DFT results

Within DFT-PBEsol, AgVO3 (C2/m) is found to have a strong-absorption onset (α = 10 μm⁻¹) of 2.079 eV, a 589 nm extinction coefficient of 0.527 and an optical constant n at 193 nm of 1.620.
Within HLE17, chalcopyrite CdGeP₂ is found to have a strong-absorption onset (α = 10 μm⁻¹) of 2.114 eV, a reflectivity at 589 nm of 36.40 %, an optical constant n at 589 nm of 3.990, a 589 nm extinction coefficient of 0.443, an optical constant n at 193 nm of 1.645 and a 193 nm extinction coefficient of 2.321. As measured, it has a refractive index of 3.15 (chalcopyrite, at 10600 nm).